First-principles data

compound; space group; system; theory; remark; formation energy E_f [eV]
Sc2TiSiO7; Cm; neutral O vacancy (site 4 of 5), 33-atom cell, from the pure elements; DFT (PBEsol); -; 6.1
InGaAlN3; No. 156; neutral V_Ga center (site 1 of 2), 36-atom supercell, elemental reference states; SevenNet-l3i5+D3(BJ) (machine-learned potential); -; 7.4
permingeatite (Cu3SbSe4); -; neutral Cu_Sb center, 32-atom supercell, elemental reference states; r2SCAN meta-GGA; -; 0.4
BaSi2; P6/mmm; neutral Si vacancy, 36-atom cell, Ba-rich; DFT (PBE); doubtful: it includes the strain energy of another functional's geometry; -0.5
NbP; No. 109; neutral V_P center, 36-site supercell, μ_P at the P-rich limit; DFT (PBE); doubtful; 4.0
ordered Ga0.4Al0.6Sb; No. 44; neutral V_Sb center (next to 1 Al and 3 Ga), 30-atom supercell, elemental reference states; SevenNet-0 (machine-learned potential); -; 2.0
ZnSiN2; No. 160; neutral Cu_i center, 28-atom supercell, elemental reference states; SevenNet-l3i5+D3(BJ) (machine-learned potential); -; 3.3
HfZr2TiO8; No. 82; neutral Ti_Zr center (8-fold site), 24-atom supercell, elemental reference states; SevenNet-l3i5+D3(BJ) (machine-learned potential); -; 2.1